DFT results

r2SCAN meta-GGA gives Y substituting for Mo in MoO3-II [P21/m] (1 in 8) (remark: doubtful: it includes the strain energy of another functional's geometry) a substitutional energy of 1.92 eV.
DFT (PBEsol) predicts that Mo_Gd in A-Gd₂O₃ (1 in 12) has a net spin magnetic moment per cell of 80 μB and a largest atomic spin magnetic moment of 6.850 μB.
AM05 gives a (112̄0)-oriented Ca₂AsI surface [R3̄m] (8.7 Å film) a valence band maximum below the vacuum level of 3.56 eV.
HSE12s gives a (101̄0)-oriented Ag₂CrO₂ surface [P3̄m1] (10.1 Å film) a net magnetization of 0.58 μB/atom.